DFT results

When hexagonal molybdenum ditelluride (#186) (cell parameters taken from ZrTe2) is calculated with r²SCAN+rVV10, the density of states within about 0.2 eV of the Fermi level is 0.860 states/eV per atom. We ran r²SCAN+rVV10 on rhombohedral Ti4IrNi3 (#166) (ε_biax = -1.6% in the (0001) plane) and found that its density of states within about 0.2 eV of the Fermi level is 1.086 states/eV per atom, its energy relative to the unstrained cell is 5.452 meV/atom and its mean in-plane stress, positive in tension is -4.138 GPa. When rhombohedral Cd3ZnS2Se2 (#166) is calculated with N12 (remark: doubtful), the density of states within about 0.2 eV of the Fermi level is 0.172 states/eV per atom. We ran PBEsol on orthorhombic CoPtNi3Al3 (#38) (ε_biax = +0.5% in the (010) plane) and found that its density of states within about 0.2 eV of the Fermi level is 0.637 states/eV per atom, its energy relative to the unstrained cell is 0.677 meV/atom and its mean in-plane stress, positive in tension is 1.814 GPa.